First-principles data

Co5Cu2 [P3m1]; PET-OMat-S (machine-learned potential); E_f 0.06 eV per atom
Pt2B [P63/mmc]; SOGGA; DOS within ~0.4 eV of E_F 0.513 states/eV per atom
FeCo4Pt [P6/mmm], (10-10) surface, 10.4 Å film; r2SCAN; net magnetic moment μ 1.83 Bohr magnetons per atom
AlGaInSb3 [Pm], neutral antisite In on the Ga sublattice (site 1 of 2), 48-atom cell, from the pure elements; HSE06 (remark: doubtful: it includes the strain energy of another functional's geometry); formation enthalpy 0.00 eV
N2Zr5 [P-1], Hf atom occupying a Zr lattice site (site 2 of 3), 1 in 20; OFR2 (remark: doubtful: it includes the strain energy of another functional's geometry); substitutional energy -0.03 eV
Zr4NiAg [P4/mcc]; EAM (force field); polycrystalline shear modulus in the Voigt-Reuss-Hill approximation 21.13 GPa; modulus of elasticity (Hill average) 59.50 GPa; elastic stiffness c11 122.1 GPa; elastic stiffness c12 113.9 GPa; elastic stiffness c13 86.06 GPa; elastic stiffness c33 149.5 GPa
Pd3In [P63/mmc], (0001) surface, 15.9 Å film; HISS (remark: doubtful: it includes the strain energy of another functional's geometry); γ_surf 1.23 J m⁻²
ordered Sc2In0.5Al0.25Ga0.25 [Imm2]; r2SCAN+SOC (remark: doubtful: it includes the strain energy of another functional's geometry); ΔH_mix relative to Sc4InAl (P-6m2) and Sc4InGa (P-6m2) -2.507 meV per atom
Pd2Te3 [R-3]; HSE06; DOS within ~0.4 eV of E_F 0.409 states/eV per atom
PuPt2 [Fd-3m], Al substituting for Pt, 1 in 16; PET-OMat-S (machine-learned potential); substitutional energy -0.75 eV
CuLa2Pt4Si3 [C222], neutral La-site vacancy, 40-atom cell; vdW-DF3-opt1; DOS within ~0.4 eV of E_F 0.556 states/eV per atom
Ge5SY8 [I-4], neutral Ge-site vacancy (site 2 of 2), 28-atom cell; HSE06; DOS within ~0.4 eV of E_F 0.654 states/eV per atom